Simulation summary

Q: What does hybrid DFT (HSE06) give for F interstitial defect in a low-density amorphous InGaZnO4 network (5.24 g cm⁻³) (site of a twofold-coordinated fluoride anion at charge -1, F–Ga and F–In distances of 2.00 and 2.13 Å respectively, Fermi energy at the conduction band edge, with respect to ½F2) (remark: a learned potential made the glass; not checked against measurements; one site in one model)?
A: The formation energy in charge state -1 is -3.48 eV.

Task: estimate the transition-state theory on rev-vdW-DF2//r2SCAN+rVV10 result for the reaction RuCpEt(CO)2 → Ru(C5H5)Et(CO)* + CO* (RuCpEt(CO)2 = dicarbonyl(cyclopentadienyl)(ethyl)ruthenium) at a full inhibitor layer of bis(dimethylamino)dimethylsilane (bound by SiMe2(NMe2)2 → SiC6H17N2* + ½ H2; 1.9 per nm²), less one molecule per cell, on clean ruthenium (0001) surface (1.57 nm² surface unit cell, gas-phase pressure of 10 Pa) (remark: not checked against measurements; an unconfirmed saddle; with estimated vibrations).
Answer: lg(r_net / s⁻¹) per site, competing pathways excluded, T = 150 °C 4.2, lg(r_net / s⁻¹) per site, competing pathways excluded, T = 250 °C 4.2 and lg(r_net / s⁻¹) per site, competing pathways excluded, T = 350 °C 4.1

Task: estimate the rev-vdW-DF2 result for an adlayer of CH on Rh(211) (1.07 nm² cell).
Answer: Φ at 13.1 adsorbates per nm² 3.87 eV, average Bader charge per adsorbate at a coverage of 13.1 nm⁻² -0.30 e, Φ at 15.0 adsorbates per nm² 3.68 eV, average Bader charge per adsorbate at a coverage of 15.0 nm⁻² -0.27 e, Φ at 15.9 adsorbates per nm² 3.51 eV and average Bader charge per adsorbate at a coverage of 15.9 nm⁻² -0.26 e

Q: What does r2SCAN+rVV10//rev-vdW-DF2 give for SiIOH on the Ru/Si-terminated CsCl-type RuSi(110) surface (remark: the same calculation in rev-vdW-DF2 missed its lab check)?
A: The formation energy referenced to gas-phase H2O, SiH4, HI and H2 is -2.83 eV.

Task: estimate the ωB97X-D3(BJ) result for gaseous HfMe3 (name: trimethylhafnium).
Answer: central atom–ligand distance d(Hf–C) 2.211 Å and C–Hf–C angle 115 °

Task: estimate the DD-PBE0 on HSE06 geometries result for a substitutional fluorine impurity at the oxygen site adjacent to a tin-site vacancy in rutile SnO2 (charge -2, spin 1/2, about C1 symmetry, nucleus: Sn with 6 O at 2.02 to 2.08 Å, 2.07 Å from the atom with the most spin) (remark: the isotropic part lacks core polarization).
Answer: isotropic component of the tin-119 hyperfine tensor 238 MHz and A_dip(¹¹⁹Sn) (A∥ = A_iso + 2A_dip) 5.24 MHz

Task: estimate the r2SCAN+rVV10 result for Ni_6 on single-layer WSe2 (lowest-energy isomer identified, without surface reaction) (remark: this method missed its lab check).
Answer: island binding energy per atom with respect to well-separated adatoms (> 0 if bound) 0.37 eV, E_form per atom (vs. bulk metal) 1.89 eV and Eb/n relative to isolated gas-phase atoms (positive = bound) 2.96 eV

Task: estimate the DFT-PBEsol result for the close-packed step with a triangular microfacet (type B) between (111) terraces of Al3Sc (L12 structure, unreconstructed, one layer high, from the vicinal (332) surface with terraces 13.3 Å wide, second lowest-energy edge termination in PBEsol at midway chemical potentials, whose least coordinated atom is Sc with 7 neighbours, with 0.33 more Sc atoms per period than the crystal and its terraces would have, mean over the Sc atoms with 9 neighbours within 3.46 Å).
Answer: displacement u⊥ from the bulk lattice site (normal to the vicinal plane, positive outwards) -0.02 Å, mean signed deviation of bond lengths from their bulk values -0.4 % and occupied d-band center relative to the Fermi level -1.36 eV